unsupported 8-cation-layer (011) slab cleaved from ferroelectric o-HfO₂ (Pca21), polar c axis, 1 O replaced with Cl (2 Cl per O) on each face of a 37 Å² surface cell
functional: r²SCAN+rVV10
remark: not checked against measurements; includes the effect of the field from its faces' net charge; it may have no barrier to the lower form; only metastable
half the slab's total excess 2D stress along the 5.22 Å lattice vector (tensile positive): -1.10 N/m
excess stress per surface transverse to the 5.22 Å cell edge (positive values tensile): -0.24 N/m
magnitude of the shear component of the excess stress per face along the 5.22 Å axis: 0.51 N/m